Simulation summary

Formula, Space group, Case, Functional, Result
BeCdSi2P4, #82, "neutral Si(Be), simulation box of 32 atoms", GGA-PBE, mean outward shift of the defect site's first shell of neighbours 0.058 Å; largest shift of a host atom 0.064 Å
B27-titanium monoboride, -, "Sc(Ti), site fraction 1/16", r²SCAN, density of states within about 0.4 eV of the Fermi level 0.503 states/eV per atom
CaMgHf2P4, #123, "neutral Ca(Mg), simulation box of 64 atoms", r²SCAN, mean outward shift of the defect site's first shell of neighbours 0.086 Å; largest shift of a host atom 0.087 Å
LaRu3Si2, #191, -, r²SCAN, density of states within about 0.4 eV of the Fermi level 0.784 states/eV per atom
TiNbO4, -, "(100) film, about 13 Å thick ({110} on the underlying tetragonal axes)", HSEsol, theoretical band gap 0.00 eV
MnFe3, P-6m2, -, LDA, lattice constant a 2.416 Å; lattice constant c 7.648 Å
BiSb3Se2Te4, #8, -, PBE+D3(BJ), mean spacing of the layers 9.819 Å
Ni4GeSi, #31, "neutral Va(Ni) (site 2 of 4), 24-atom supercell, elemental reference states", GGA-PBEsol, formation energy 1.09 eV